DFT results

r2SCAN meta-GGA run on Sn2Cd2As3Sb [#5] finished: lattice parameter a = 13.71 Å, cell parameter along the b axis = 6.236 Å, cell parameter along the c axis = 6.271 Å, density = 5.608 g/cm3, mean nearest-neighbour distance = 2.660 Å, interaxial angle β in the conventional cell = 116.7 °
r2SCAN meta-GGA run on BiCsN [#12] finished: lattice parameter a = 9.467 Å, cell parameter along the b axis = 5.487 Å, cell parameter along the c axis = 9.155 Å, density = 5.196 g/cm3, mean nearest-neighbour distance = 2.524 Å, interaxial angle β in the conventional cell = 106.9 °
r2SCAN meta-GGA run on GaBNSb [P3m1] finished: lattice parameter a = 3.455 Å, cell parameter along the c axis = 5.832 Å, density = 5.956 g/cm3, mean nearest-neighbour distance = 1.861 Å, shortest B nearest-neighbour distance = 1.564 Å, longest B–X distance (X = first-shell neighbor) = 1.564 Å
GGA-PBEsol run on Sc2InAlN4 [R-3m], +2% uniaxial strain along [0001] finished: lattice parameter a = 3.131 Å, cell parameter along the c axis = 30.94 Å, density = 5.458 g/cm3, mean nearest-neighbour distance = 2.196 Å, shortest Al nearest-neighbour distance = 2.140 Å, longest Al–X distance (X = first-shell neighbor) = 2.140 Å